Calculated properties

carbon (Fd-3m), (N_C + Sn_C) complex, charge -1, atom: Sn with 1 N at 1.84 Å and 8 C at 1.90 to 2.55 Å, part of the defect by r2SCAN ΔSCF (remark: such values missed their lab check, which had only other elements; one k-point can split like atoms by about 0.3 eV) => Sn 3d core-level shift with respect to Sn_C in the 0 charge state -1.11 eV, initial-state contribution to the Sn 3d core-level shift relative to substitutional Sn on the C site in charge state 0 -1.16 eV, final-state relaxation contribution to the Sn 3d BE shift (reference: Sn on the C sublattice at charge 0) 0.05 eV
α-quartz SiO2 (P3221), Sn on Si's site next to interstitial K, charge +1, atom: Sn with 4 O at 1.90 to 1.94 Å, part of the defect by HSE06 ΔSCF on r2SCAN geometries (remark: such values missed their lab check, which had only other elements) => Sn 3d core-level shift with respect to Sn_Si in the 0 charge state 1.07 eV
monoclinic hafnia (P21/c), (Ba_Hf + Sn_Hf) complex, charge -2, atom: Sn with 6 O at 1.95 to 2.17 Å, part of the defect by r2SCAN ΔSCF (remark: such values missed their lab check, which had only other elements) => Sn 3d core-level shift with respect to Sn_Hf in the 0 charge state -0.50 eV, initial-state contribution to the Sn 3d core-level shift relative to substitutional Sn on the Hf site in charge state 0 -0.54 eV, final-state relaxation contribution to the Sn 3d BE shift (reference: Sn on the Hf sublattice at charge 0) 0.04 eV